compound, symmetry, case, theory, result
Sr2GaSbO6, I4/m, -, r2SCAN meta-GGA, formation energy -2.47 eV per atom
hexagonal GaS, -, "Br at the S position, at the chemical potential limit most favorable to the defect", r²SCAN+rVV10 with HSE06 band edges, formation energy with Fermi level at valence band top (charge +1) -0.15 eV; formation energy with Fermi level at valence band top (charge 0) 1.50 eV; formation energy with Fermi level at valence band top (charge -1) 3.36 eV
CrO2F2, P21/c, "(001) surface, ending in F over O", r²SCAN+rVV10, outer atoms move out from slab middle (F) -0.18 Å
monoclinic Ga2Ba4O7, "P21/c, #14", "Er at the Ba position, Wyckoff position 4e at (0.25, 0.21, 0.96)", r²SCAN with HSE06 band edges, unpaired electrons outside 4f shells (charge +1) 0.00; unpaired electrons outside 4f shells (charge 0) 1; unpaired electrons outside 4f shells (charge -1) 0.00